{"compound": "ScFe2C2", "space_group": "Fddd", "method": "r²SCAN", "formation energy [eV per atom]": -0.14}
{"compound": "Li2BaNpF8", "space_group": "C2", "method": "r²SCAN+U", "formation energy [eV per atom]": -3.77}
{"compound": "La4GaSbO", "space_group": "Cmcm, no. 63", "method": "r²SCAN+rVV10", "formation energy [eV per atom]": -1.50}
{"compound": "Ba3Pd2Sb3", "space_group": "Cmcm, no. 63", "method": "r²SCAN+rVV10", "formation energy [eV per atom]": -1.01}
{"compound": "ordered CuTe0.5S0.5", "space_group": "P-4m2, no. 115", "method": "r²SCAN", "formation energy [eV per atom]": -0.19}
{"compound": "CoAl2O4", "space_group": "P3m1, no. 156", "method": "r²SCAN+U", "formation energy [eV per atom]": -2.82, "observed": "CoAl2O4 (cubic, Fd-3m): formation enthalpy = -1946.8 kJ/mol (298 K)"}
{"compound": "MnScN2", "space_group": "C2/m, no. 12", "method": "r²SCAN", "formation energy [eV per atom]": -1.30}
{"compound": "InPuSn2Cl8", "space_group": "P-1, no. 2", "method": "r²SCAN+rVV10", "formation energy [eV per atom]": -1.55}
{"compound": "MnFe4Zn", "space_group": "P-3m1, no. 164", "method": "r²SCAN", "formation energy [eV per atom]": 0.05}
{"compound": "La5Au2Ga", "space_group": "I4/mcm, no. 140", "method": "r²SCAN", "formation energy [eV per atom]": -0.62}
{"compound": "Li3Pm2ErS6", "space_group": "C2/m", "method": "r²SCAN", "formation energy [eV per atom]": -2.08}
{"compound": "Li3MnFeO6", "space_group": "C2, no. 5", "method": "r²SCAN+U", "formation energy [eV per atom]": -1.84}